With GGA-PBEsol, we obtain for monoclinic Nb2 S7 Sr3 (C2/m) (at 0.5 GPa) a lattice parameter a of 6.726 Å, a unit-cell parameter b of 6.723 Å, a cell length c of 12.57 Å, a calculated density of 4.083 g/cc, an average nearest-neighbour interatomic distance of 2.555 Å and a shortest S–neighbor distance in the first coordination shell of 2.376 Å. Calculations on orthorhombic Fe1 Mn1 Pt2 (Pmmm) (-0.8% uniaxial strain along [010]) with GGA-PBE yield a lattice parameter a of 2.787 Å, a unit-cell parameter b of 3.665 Å, a cell length c of 5.563 Å, a calculated density of 14.64 g/cc, an average nearest-neighbour interatomic distance of 2.686 Å and a shortest Fe–neighbor distance in the first coordination shell of 2.682 Å. Calculations on monoclinic Hf5 N6 Zr1 (C2/m) with GGA-PBEsol yield a lattice parameter a of 5.513 Å, a unit-cell parameter b of 9.554 Å, a cell length c of 5.510 Å, a calculated density of 12.96 g/cc, an average nearest-neighbour interatomic distance of 2.230 Å and a β (conventional cell) of 109.5 degrees. Calculations on CsBiRe2O8 (P-3m1) (-1.5% biaxial strain in the (0001) plane) with r²SCAN yield a lattice parameter a of 5.826 Å, a cell length c of 8.865 Å, a calculated density of 5.368 g/cc, an average nearest-neighbour interatomic distance of 1.940 Å, a shortest O–neighbor distance in the first coordination shell of 1.745 Å and a d_max from O to its first coordination shell of 1.781 Å.